First-principles data

Crystal; Symmetry; Method; Result
LaO6Ta2; C2/m, monoclinic; r2SCAN meta-GGA; "minimum plasma frequency over polarization directions 0.05 eV; principal plasma energy ratio ħω_p,mid/ħω_p,max 0.18; solar absorptivity of a planar surface 71 %; daylight transmittance at a film thickness of 10 nm 87 %; Q_LSP (−ε′/ε″) at 633 nm 0.00; power reflection coefficient at 633 nm 19 %"
MnO4V; C2/c, monoclinic; r2SCANh; "max. atomic moment 3.28 Bohr magnetons; volume magnetization μ_0M 0.00 T; min(E_non-FM) − E_FM -6 meV per magnetic atom"